First-principles data

Task: estimate the r2SCAN result for interstitially dissolved oxygen at the asymmetric 86° boundary between (8 -9 1 5) and (4 -3 -1 -15) facing planes in hcp ruthenium (MLIP stability rank 1/143 (rank 1 most stable), solute coverage 0.97 atoms/nm²) (remark: not checked against measurements).
Answer: E_seg relative to the most stable site in bulk Ru (negative if bound) -2.10 eV